{"formula": "Rb2Au2Sb", "sg": "P-3m1", "xc": "r2SCAN", "net moment [μB per atom]": 0.0}
{"formula": "FePdF5", "sg": "C2221", "xc": "r²SCAN+U", "net moment [μB per atom]": 0.0}
{"formula": "AlHg3O2F6", "sg": "No. 166", "xc": "r²SCAN+rVV10", "net moment [μB per atom]": 0.0}
{"formula": "MoCaF5", "sg": "No. 15", "xc": "PBE", "net moment [μB per atom]": 0.0}
{"formula": "InAl4P5", "sg": "C2", "xc": "r²SCANh", "net moment [μB per atom]": 0.0}
{"formula": "FeMnTi", "sg": "No. 63", "xc": "PBE", "net moment [μB per atom]": 0.0}
{"formula": "Sc2GeCl2", "sg": "No. 166", "xc": "rev-vdW-DF2", "net moment [μB per atom]": 0.0}
{"formula": "Co2Zr3CaSi4", "sg": "No. 8", "xc": "r2SCAN", "remark": "the magnetic order is undecided", "net moment [μB per atom]": 0.0}
{"formula": "Rb2CaSe2O6", "sg": "No. 166", "xc": "r2SCAN", "net moment [μB per atom]": 0.0}
{"formula": "AgCaSb", "sg": "No. 62", "xc": "PBE", "net moment [μB per atom]": 0.0}
{"formula": "Al7Nb", "sg": "No. 123", "xc": "r2SCAN", "net moment [μB per atom]": 0.0}
{"formula": "Sc2RhIr4AlB2", "sg": "Cmmm", "xc": "r2SCAN", "net moment [μB per atom]": 0.0}
{"formula": "SiCl3", "sg": "No. 12", "xc": "r²SCAN+D4", "net moment [μB per atom]": 0.0}
{"formula": "SnZnNi6", "sg": "No. 225", "xc": "r2SCAN", "net moment [μB per atom]": 0.2}
{"formula": "ZrUBa2O6", "sg": "No. 225", "xc": "r2SCAN", "net moment [μB per atom]": 0.0}
{"formula": "CaRbCs2F5", "sg": "No. 25", "xc": "r2SCAN", "net moment [μB per atom]": 0.0}